compound; case; method; remark; result
(001)-oriented polar orthorhombic Hf₀.₅Zr₀.₅O₂ (space group Pca2_1) between short-circuited zirconium-terminated ZrN(111) electrodes; 8 cation planes thick, ordered alloy, rock-salt ZrN strained to fit the film, abrupt single-domain model, polarization counted from cubic fluorite, at the interface that the polarization points away from; r²SCAN+rVV10; "not checked against measurements; the electrode is strained by up to 6.7%"; "interlayer spacing between the last cation layer of the film and the first electrode layer 2.92 Å; buckling of the interfacial electrode plane 0.19 Å; areal Bader charge density of the nearer half of the electrode 5.95 e/nm²; average net Bader charge of the outermost O in the film -1.40 e; height of the film's outermost O atom relative to its last cation plane 1.59 Å"
gas-phase DEA channel ZrCl₄(thf) + e⁻ → ZrCl₄⁻ + THF; thf: tetrahydrofuran; B2GP-PLYP-D3(BJ)//ωB97X-D3(BJ); not checked against measurements; 0 K thermochemical limit for the reaction -0.49 eV
dissociation of aqueous [Zr(H₃SiO₄)(OH)₃(H₂O)₂] into H⁺ and [Zr(H₃SiO₄)(OH)₄(H₂O)]⁻; ligand, in any protonation state: silicate; DLPNO-CCSD(T)/CBS//B3LYP-D4 plus ωB97M-V/SMD solvation with no outer waters and a literature proton hydration energy; "the same calculation in ωB97M-V/SMD missed its lab check; the method's mean absolute error on like measurements is 4.4 log units"; negative base-10 logarithm of the acid dissociation constant at 25 °C 9.8
orthorhombic antipolar ZrO₂ (space group No. 61, Pbca) containing manganese on 3.12% of its cation sites and charge-balancing oxygen vacancies on 1.56% of its O sites; σ = 0, single SQS configuration, Zr₃₁MnO₆₃; DFT-LDA; not checked against measurements; "shortest axis of the pseudocubic unit cell 4.984 Å; intermediate pseudocubic lattice parameter 5.042 Å; longest edge of the pseudocubic cell 5.205 Å"
the gas-phase silylation Ga(CH3)3 + SiH4 → Ga(SiH3)(CH3)2 + CH4; -; ωB97X-D3(BJ); -; "singlet TS entropy relative to isolated reactants (T = 298 K, p = 1 bar) -133.8 J/(mol K); ΔZPE‡ (singlet, relative to separated reactants) 2.8 kJ/mol"
polar orthorhombic (Pca21) ZrO₂ with Pb on 9.38% of the cation sites and compensating vacancies on 4.69% of the O sites; σ = 0, single SQS configuration, Zr₂₉Pb₃O₆₁; r²SCAN+rVV10; -; "Pb effective coordination number 5.7; average bond distance of Pb to its bonded neighbors 2.427 Å; Zr effective coordination number 6.4; average bond distance of Zr to its bonded neighbors 2.134 Å; O effective coordination number 3.2; average bond distance of O to its bonded neighbors 2.140 Å"
reaction AlI* → Al* + I* on Al/Ni-terminated NiAl(110) precovered with 3.2 I per nm²; supercell area of 0.94 nm²; r²SCAN+rVV10//rev-vdW-DF2; this method puts whole depositions too far uphill; reaction energy with each species adsorbed separately 0.64 eV
Sc-decorated Σ7 (213̄0)[0001] STGB of HCP Ru; sitting substitutionally on Ru positions, solute excess counted as 1.64 solute atoms per nm²; PBEsol + Landauer transport; "the same calculation in r2SCAN missed its lab check on pure metals' clean boundaries; may not be converged"; "ΔγGB (specific resistance change from the clean GB) 0.138 fΩ m²; resistance–area product (RA) 0.718 fΩ m²; average reflection probability R 51.2 %; Landauer conductance per unit cross-sectional area 0.7128 ×10¹⁵ S/m²"
(110) facet of ZnF₂; reaction Zn* + NH3(g) → Zn(NH3)* at a top Zn atom (originally bonded to 5 F), 1.65 nm² supercell; RPBE//r²SCAN+rVV10; not checked against measurements; reaction energy of the ligand uptake step -0.96 eV
WCl₆ adsorbate on a hydroxylated monoclinic ZrO₂(1̄11) surface with a bridging OH coverage of 4.5 per nm²; undissociated, 0.75 molecules/nm²; RPBE-D3//r²SCAN+rVV10; "not checked against measurements; at best metastable, as a reacted form is lower in r2SCAN+rVV10; a bond of the surface opens"; adsorption energy, negative when adsorption is favourable -0.98 eV
amorphous In-Ga oxide (In:Ga = 1:2); "H atom (neighbours Ga at 1.58 Å (which has 3 O); nearest O at 2.69 and 2.75 Å) at an O vacancy holding one H (charge 0; as H on metal; the missing O was bonded to 2 Ga; nearest metals Ga at 1.6 Å, Ga at 1.9 Å, Ga at 2.6 Å, In at 3.2 Å and Ga at 3.5 Å)"; LAK on r²SCAN geometries; "not checked against measurements; a learned potential made the glass; it may ionize in a larger cell; this form is never the stable one in HSE06"; "¹H isotropic hyperfine parameter a 164 MHz; weakest principal hyperfine coupling to the hydrogen-1 nucleus 161 MHz; principal hyperfine parameter Aii of ¹H (second largest in magnitude) 162 MHz; ¹H hyperfine coupling tensor principal component (largest in magnitude) 170 MHz"
gas-phase reaction SiF2I2 → SiF2I + I; -; PBE0-D3(BJ); -; "ΔrH(298 K) 300.2 kJ/mol; reaction entropy ΔS at T = 298 K and p = 1 bar 144 J/(mol K)"